crystal & symmetry & system & theory & remark & result & experiment \\
\hline
CsLaZnTe$_{3}$ & Cmcm, #63 & - & r2SCAN+rVV10 & - & lattice thermal conductivity along the most conductive direction at 300 K (BTE, r2SCAN) 1.40 W/(m K) & - \\
HgCd$_{4}$Te$_{5}$ & I$\bar{4}$, #82 & temperature: 300, mass of: Hg, mass: 112.4 & Boltzmann equation in r2SCAN+rVV10, with Hg's mass set to 112.4 & - & average lattice thermal conductivity at 300 K (BTE, r2SCAN) with the atomic mass of one element changed 2.09 W/(m K); lattice thermal conductivity along the most conductive direction at 300 K (BTE, r2SCAN, atomic mass of one element changed) 2.17 W/(m K); minimum over directions of the lattice thermal conductivity κ$_{l}$ at 300 K from r2SCAN Boltzmann transport with mass substitution on one element 1.94 W/(m K); ratio of κ$_{ph}$ along the most conductive direction to that along the least conductive at 300 K with one element assigned a different mass (Boltzmann transport, r²SCAN meta-GGA) 1.12; isotopically pure average lattice thermal conductivity at 300 K (r2SCAN, BTE, one element's mass changed) 2.10 W/(m K); mean fractional linewidth ⟨Γ/ω⟩ at T = 300 K from the phonon BTE (r2SCAN, one element assigned a different mass) 4.01 % & - \\
SrGaAsO & P63mc & - & r²SCAN & - & magnetic moment per atom 0.0 μB per atom & - \\
Nd$_{4}$Ni$_{3}$MnO$_{12}$ & P$\bar{1}$, #2 & gap: HSE06, wavelength: 633, thickness: 200 & r2SCAN+U with independent particles and HSE06's gap & - & variation of the optical absorption onset with polarisation 0.07 eV; linear absorption coefficient at a wavelength of 633 nm 28.21 per μm; theoretical maximum solar cell efficiency for a film 200 nm thick 25.1 %; high-frequency dielectric constant ε$_{∞}$ in the independent-particle approximation 8.34 & - \\
Sn2TeS & Pm & - & r2SCAN+rVV10 & - & density 5.72 g cm⁻³; decomposition energy (negative if stable) 60 meV/atom; cohesion energy 3.47 eV per atom & - \\
Nb4AlC3 & P63/mmc & - & isotropic Eliashberg theory in r2SCAN & - & superconducting T$_{c}$ within the isotropic approximation to Eliashberg theory 0.3 K & - \\
CsAlS2 & C2/c & - & r2SCAN+rVV10 & - & density 3.09 g cm⁻³; decomposition energy (negative if stable) -75 meV/atom; cohesion energy 4.23 eV per atom & - \\
Zn$_{2}$TiON$_{2}$ & P2$_{1}$, #4 & - & r²SCAN & - & density 5.15 g cm⁻³; decomposition energy (negative if stable) -11 meV/atom; cohesion energy 4.61 eV per atom & - \\
NaBiGeTe3 & P3m1 & - & perturbation theory (r2SCAN) & - & high-frequency dielectric constant used as input to AMSET 17.5 & - \\
Co$_{6}$Al$_{5}$Si & Cmmm, #65 & - & r2SCAN+DMFT at 600 K with a fixed double counting, paramagnetic, with an assumed rate for phonons & with mostly assumed scattering & DMFT-calculated specific electrical resistance at 600 K 44 μΩ·cm; S (DMFT, 600 K) -1.7 μV K⁻¹ & - \\
omega-RhCu$_{2}$Al$_{7}$ & - & - & r²SCAN & - & second-highest principal plasma energy divided by the highest 1; flat-surface absorptance averaged over the solar spectrum 36 %; daylight transmittance at a film thickness of 10 nm 12 %; LSPR quality factor −ε′/ε″ (λ = 532 nm) 0.103; reflectivity at 532 nm 63 %; polarization-dependent reflectance difference (532 nm) 8 points & - \\
Ba$_{3}$AlSbO$_{7}$ & I4mm, #107 & - & HSE06 with spin-orbit coupling & - & HSE06 spin-splitting energy ΔE at the CBM 0.000 meV; HSE06 band gap including spin-orbit coupling 2.98 eV; HSE06 spin-splitting energy ΔE at the VBM 0.000 meV; HSE06 Rashba coefficient α$_{R}$ at the VBM 0.00 eV Å; α$_{R}$ (CBM, HSE06) 0.0377 eV Å; direct–fundamental bandgap difference ΔE$_{g}$ in HSE06 with SOC 0.37 eV & - \\
Rh$_{2}$In$_{2}$Sn & P$\bar{3}$m1, #164 & - & r²SCAN & - & electron-phonon resistivity at 300 K 11 μΩ·cm & - \\
BaCrReO6 & P312 & - & r²SCAN & - & ΔH$_{f}$ -2.4 eV per atom & - \\
Cu$_{2}$In$_{2}$SiS$_{6}$ & C2, #5 & - & HSE & - & computed VBM–CBM gap 2.1 eV & - \\
Ti$_{4}$CuGa$_{5}$ & P4/m, #83 & - & r²SCAN & - & density 6.64 g cm⁻³; decomposition energy (negative if stable) 25 meV/atom; cohesion energy 4.13 eV per atom; total DOS at the Fermi energy 0.59 per eV per atom & - \\
rock-salt ScAs & Fm-3m & - & r2SCAN, intrinsic part, bands filled at 300 K & - & r2SCAN spin Hall conductivity with spin polarization parallel to the spin current 0 ħ/e S/cm; intrinsic spin Hall conductivity calculated with r²SCAN 94 ħ/e S/cm & - \\
Ba$_{2}$InO$_{3}$Cl & P4/nmm, #129 & - & BSE on r2SCAN & - & X-ray linear dichroism (XLD) at the oxygen K edge 2.00 Mb; energy of the first O K-edge peak below the conduction band minimum (BSE) -0.2 eV & - \\
TiVN & P4/nmm & - & r²SCAN & - & magnetic moment per atom 0.0 μB per atom & - \\
HgTh$_{2}$N$_{2}$ & I4/mmm, #139 & - & r²SCAN & - & V/N 22 A^3/atom & - \\
clinokurchatovite CaMgB$_{2}$O$_{5}$ & - & gap: HSE06, wavelength: 589, thickness: 500 & r2SCAN with independent particles and HSE06's gap, where absorption reaches 1 per μm & 0.53 eV above the gap & E(α = 1 μm⁻¹) 7.82 eV & - \\
BaS$_{3}$ & P$\bar{4}$2$_{1}$m, #113 & - & r²SCAN & - & density 3.85 g cm⁻³; decomposition energy (negative if stable) -28 meV/atom; cohesion energy 4.01 eV per atom & density 3.94 g/cm³ \\
Ag$_{8}$Au$_{3}$ & C2/m, #12 & - & r²SCAN & - & density 12.66 g cm⁻³; decomposition energy (negative if stable) 1 meV/atom; cohesion energy 3.08 eV per atom; total DOS at the Fermi energy 0.26 per eV per atom & - \\
kyanite (Al$_{2}$SiO$_{5}$) & - & - & r2SCAN+rVV10 & - & magnetic moment per atom 0.0 μB per atom & - \\